## Ca3CdZnAs2S2 (P2/m)
r2SCAN+rVV10 results
theoretical band gap: 1.25 eV

## orthorhombic BaLu2S4 (Pnma)
HSE06 results
theoretical band gap: 2.59 eV

## cubic InPdSb (F-43m)
r2SCAN results
formation energy: -0.40 eV/atom

## orthorhombic B13CMgNa (Ima2)
r2SCAN+rVV10 results
bulk modulus: 187 GPa

## LaGaTe2 (R-3m)
r2SCAN results
bulk modulus: 30 GPa

## monoclinic GaI6InMg2 (P2_1/m), (10-1) slab
r2SCAN+rVV10 results
surface energy: 0.19 J/m2

## monoclinic Te3Y2 (C2/m), element: Te
r2SCAN+D4 results
energy of a vacancy of Te in a face: 3.37 eV

## hexagonal Ba2CSb3Th3 (P6_3/mcm), (10-12) slab, another cut
r2SCAN results
surface energy: 0.57 J/m2

## Ni9Zn2Ga6Al (R-3)
r2SCAN results
formation energy: -0.38 eV/atom

## tetragonal As4CdSi2Zn (I-4), H interstitial
the study of a defect (r2SCAN+rVV10, against HSE06's band edges) results
defect's formation energy in mid-gap, under the growth that favours it: 1.84 eV

## tetragonal B2Ru5WZr2 (P4/mbm), (101) slab
r2SCAN results
surface energy: 3.13 J/m2

## tetragonal Br5Cu2V (I4/m)
r2SCAN results
formation energy: -0.71 eV/atom

## tetragonal In13LiNi6 (I-4m2)
r2SCAN results
volume: 19.2 Å³/atom

## tetragonal FeO6Sr2Ti (P4/mmm), neutral O-site vacancy, O-rich
r2SCAN+U results
formation energy: 0.82 eV

## monoclinic B12Ba11Ca7N24 (C2/m), (20-1) slab
r2SCAN+rVV10 results
remark: perhaps lowered by a distortion
surface energy: 1.46 J/m2

## SrLaMgPN4 (I-4)
HSE06 results
formation energy: -1.02 eV/atom